| Formula | Symmetry | Theory | Result |
|---|---|---|---|
| Ni3Co3Al2 | P-6m2 | PBEsol | ΔHf -0.29 eV atom⁻¹ |
| Lu2Co12P7 | P-6, hexagonal | PBE | length of lattice vector a 8.968 Å; unit-cell edge length c 3.553 Å |